Simulation summary

rev-vdW-DF2 gives an atomically thin sheet of Cl4 Cr3 In1 O4 (Fmm2) (1L) a hole conductivity effective mass (directional harmonic mean) of 0.835 m0 and a maximum site-projected spin moment of 2.850 μB.

DFT-PBEsol gives Cd3 S1 Se2 (Cmc2$_1$) a hole conductivity effective mass (directional harmonic mean) of 0.229 m0.

PBEsol+D3(BJ) gives MgZnSe2 (P3m1) a hole conductivity effective mass (directional harmonic mean) of 0.329 m0.

PBE+D3(BJ) gives an atomically thin sheet of 1T-SnSSe (1L) a hole conductivity effective mass (directional harmonic mean) of 0.351 m0.

vdW-DF2 gives a sheet of 2H-WTe2 (P63/mmc) (4 layers) (remark: doubtful) a hole conductivity effective mass (directional harmonic mean) of 1.254 m0.

PBE+D3(BJ) predicts that Mg6SbPAs2 (Fmm2) (remark: doubtful) has a hole conductivity effective mass (directional harmonic mean) of 0.559 m0.

r2SCAN+D3(BJ) gives an atomically thin sheet of S1 Se1 W1 (Cm) (3-layer slab) a hole conductivity effective mass (directional harmonic mean) of 0.858 m0.

PBE+D3(BJ) gives Ge1 O8 Si1 Sn2 (C2) (remark: doubtful) a hole conductivity effective mass (directional harmonic mean) of 3.434 m0.

DFT-PBE predicts that Ge4 Mg1 O10 Zn1 (Amm2) (remark: doubtful) has a hole conductivity effective mass (directional harmonic mean) of 1.741 m0.

DFT-PBEsol gives Al2 Ga1 In1 Sb4 (I$\bar{4}$2m) a hole conductivity effective mass (directional harmonic mean) of 0.092 m0, a polycrystalline shear modulus in the Voigt-Reuss-Hill approximation of 27.06 GPa, a VRH Young's modulus of 68.91 GPa, a Γ-point frequency of the computational cell's topmost phonon branch of 315.7 cm-1, a ΔE$_{mix}$ vs. P$\bar{4}$m2 GaAlSb$_2$ and P$\bar{4}$m2 InAlSb$_2$ of -1.191 meV/atom and a ν$_{VRH}$ of 0.273.

DFT-PBE predicts that Al4 Ga1 N8 Sc3 (R$\bar{3}$m) has a hole conductivity effective mass (directional harmonic mean) of 0.437 m0 and a ΔE$_{mix}$ vs. R$\bar{3}$m ScAlN$_2$ and R$\bar{3}$m GaAlN$_2$ of 7.532 meV/atom.

PBEsol+D3(BJ) gives Al3InGa2As6 (P1) a hole conductivity effective mass (directional harmonic mean) of 0.156 m0.

WC gives Al2 As4 Ga2 In1 P1 (Cm) a hole conductivity effective mass (directional harmonic mean) of 0.130 m0.

PBE+D3(BJ) predicts that an atomically thin sheet of 2H epsilon-gallium selenide (2-layer slab) has a hole conductivity effective mass (directional harmonic mean) of 2.061 m0.

PBE+D3(BJ) gives Mo1 S3 Se3 W2 (Cm) a hole conductivity effective mass (directional harmonic mean) of 0.788 m0.

SCAN gives an atomically thin sheet of indium monotelluride (InTe) (P$\bar{6}$m2) (1L) a hole conductivity effective mass (directional harmonic mean) of 3.328 m0.

PBE+D3(BJ) gives an atomically thin sheet of Bi2 In1 Sb1 Te6 (Pm) (1L) a hole conductivity effective mass (directional harmonic mean) of 0.323 m0.

DFT-PBE predicts that In1 O7 Sc1 Si2 (C2) has a hole conductivity effective mass (directional harmonic mean) of 2.574 m0.

SCAN gives Al1 In3 P3 Sb1 (Pmm2) (remark: doubtful) a hole conductivity effective mass (directional harmonic mean) of 0.154 m0.

DFT (LDA) gives Al4 As2 P1 Sb1 (Cm) a hole conductivity effective mass (directional harmonic mean) of 0.224 m0.

DFT-PBEsol predicts that Ba1 Hf1 O6 Sr1 Ti1 (Pmmm) (remark: doubtful) has a hole conductivity effective mass (directional harmonic mean) of 1.280 m0.

DFT-PBEsol predicts that Cd2 Mg2 S1 Se5 Zn2 (P3m1) has a hole conductivity effective mass (directional harmonic mean) of 0.345 m0.

rSCAN predicts that Ba2AlNbO6 (P4/mmm) (remark: doubtful) has a hole conductivity effective mass (directional harmonic mean) of 1.532 m0.

DFT (LDA) gives Cd4 Hg1 S5 (R3m) (remark: doubtful: the gap is so narrow that the bands may be inverted) a hole conductivity effective mass (directional harmonic mean) of 0.121 m0.

DFT-PBE gives Na2 Nb1 O6 Ta1 (R3) (remark: doubtful) a hole conductivity effective mass (directional harmonic mean) of 3.364 m0.

SCAN gives Ba2 O12 Pb1 Sn1 Zr4 (Amm2) (remark: doubtful) a hole conductivity effective mass (directional harmonic mean) of 1.212 m0.

GLLB-SC predicts that an atomically thin sheet of Ge2 S1 Se3 Sn2 (Pm) (1L) has a hole conductivity effective mass (directional harmonic mean) of 0.238 m0.

DFT-PBE predicts that Cs2 La1 Te6 Y1 Zn2 (C2/m) has a hole conductivity effective mass (directional harmonic mean) of 0.423 m0, a polycrystalline shear modulus in the Voigt-Reuss-Hill approximation of 7.59 GPa, a VRH Young's modulus of 19.75 GPa, a Γ-point frequency of the computational cell's topmost phonon branch of 183.7 cm-1, a ΔE$_{mix}$ vs. Cmcm CsLaZnTe$_3$ and Cmcm CsYZnTe$_3$ of 0.919 meV/atom and a ν$_{VRH}$ of 0.301.

PBE+D3(BJ) gives an atomically thin sheet of Ga1 In1 Se2 (P6$_3$mc) (2-layer slab) (remark: doubtful) a hole conductivity effective mass (directional harmonic mean) of 1.985 m0.

DFT (LDA) predicts that an atomically thin sheet of α-zirconium nitride iodide (Pmmn) (2-layer slab) has a hole conductivity effective mass (directional harmonic mean) of 0.271 m0.

PW91 gives ScAlBr5Cl (P1) a hole conductivity effective mass (directional harmonic mean) of 0.759 m0.

DFT-PBE gives Sc2 Sn2 Te5 (Cm) a hole conductivity effective mass (directional harmonic mean) of 0.209 m0, a polycrystalline shear modulus in the Voigt-Reuss-Hill approximation of 21.48 GPa, a VRH Young's modulus of 53.41 GPa, a Γ-point frequency of the computational cell's topmost phonon branch of 204.0 cm-1, a ν$_{VRH}$ of 0.243 and an isotropic aggregate V$_P$ of 3.383 km/s.